GGA-PBEsol gives a neutral vacant Ba site in double perovskite WZnBa₂O₆ (40-atom host supercell, chemical potentials taken from the elemental phases) a formation energy of 9.17 eV.